DFT results

framework Zr in MER-type SiO₂ (0 Ge) was studied in r2SCAN-D4, where its magnitude of the H2O adsorption energy equals 88.6 kJ/mol, its magnitude of the CH3CN adsorption energy equals 109 kJ/mol, its D_calc equals 1.77 g/cc and its maximum diameter of a sphere that can diffuse through equals 2.8 Å.